| Formula | System | Theory | Remark | log k upper limit (base 10, k in s⁻¹) at 300 °C and 100 Pa N$_2$ |
|---|---|---|---|---|
| gas-phase reaction Cu(hfac)(vtms) → Cu(hfac) + vtms | hfac: hexafluoroacetylacetonate, vtms: vinyltrimethylsilane, SiC5H12 | a collision-limit estimate on r2SCAN-D4//PBE0-D3(BJ) with Lindemann falloff | not checked against measurements | 0.1 |
| gas-phase reaction cyclo[CH2CH2CH2CH2CH2CH2CHCH] → cyclo[CH2CH2CH2CH2CH2CHCHCH] + H | - | a collision-limit estimate on r2SCAN-D4//PBE0-D3(BJ) with Lindemann falloff | not checked against measurements | -12.4 |
| gas-phase reaction AlHI2 → AlI2 + H | - | a collision-limit estimate on ωB97M-V//PBE0-D3(BJ) with Lindemann falloff | not checked against measurements | -17.8 |
| gas-phase reaction C2H6 → 2 CH3 | - | a collision-limit estimate on PBE0-D3(BJ) with Lindemann falloff | not checked against measurements | -16.8 |
| gas-phase reaction AlH(CH3)Cl → AlHCl + CH3 | - | a collision-limit estimate on ωB97M-V//PBE0-D3(BJ) with Lindemann falloff | not checked against measurements | -15.3 |
| gas-phase reaction AlH(CH3)2 → Al(CH3)2 + H | - | a collision-limit estimate on ωB97M(2)//PBE0-D3(BJ) with Lindemann falloff | not checked against measurements | -16.4 |
| gas-phase reaction CH3NCHC(CH2)OH → CH2C(OH)CHN + CH3 | - | a collision-limit estimate on ωB97M-V//PBE0-D3(BJ) with Lindemann falloff | not checked against measurements | -11.5 |
| gas-phase reaction NbBr3 → NbBr2 + Br | - | a collision-limit estimate on PBE0-D3(BJ) with Lindemann falloff | not checked against measurements | -18.6 |
| gas-phase reaction Al(N(CH3)2)2(CH3) → Al(N(CH3)2)(CH3N)(CH3) + CH3 | - | a collision-limit estimate on ωB97M-V//PBE0-D3(BJ) with Lindemann falloff | not checked against measurements | -12.9 |
| gas-phase reaction Al(CH2CHCH2)(N(CH3)2)2 → Al(CH2CHCH2)(N(CH3)2) + N(CH3)2 | - | a collision-limit estimate on r2SCAN-D4//PBE0-D3(BJ) with Lindemann falloff | not checked against measurements | -11.2 |
| gas-phase reaction TaCl4 → TaCl3 + Cl | - | a collision-limit estimate on CCSD(T)//PBE0-D3(BJ) with Lindemann falloff | not checked against measurements; a ground state's spin is unsure | -21.1 |
| gas-phase reaction Rh(MeCp)(chd) → Rh(chd) + MeCp | chd: 1,3-cyclohexadiene | a collision-limit estimate on ωB97M-V//PBE0-D3(BJ) with Lindemann falloff | not checked against measurements; unsure, as CCSD(T) disagrees; a structure keeps a stray imaginary mode | -17.8 |
| the gas-phase reaction CH3NH2 → CH2NH2 + H | - | a collision-limit estimate on ωB97M(2)//PBE0-D3(BJ) with Lindemann falloff | not checked against measurements | -19.4 |
| gas-phase reaction cyclo[CH2CH2CH2CH2CH2CH2CH2CH2] → cyclo[CH2CH2CH2CH2CH2CH2CH2CH] + H | - | a collision-limit estimate on ωB97M-V//PBE0-D3(BJ) with Lindemann falloff | not checked against measurements | -18.1 |
| gas-phase reaction AlH2(N(CH3)2) → AlH(N(CH3)2) + H | - | a collision-limit estimate on ωB97M-V//PBE0-D3(BJ) with Lindemann falloff | not checked against measurements | -16.5 |
| gas-phase reaction AlCpI2 → AlCp + I2 | - | transition-state theory on ωB97M-V//PBE0-D3(BJ) with Lindemann falloff | this method missed its lab check on main-group rates; the saddle lies below the separated products; the program warned about an electronic state; a bond opens before this saddle, over an unknown barrier | -13.6 |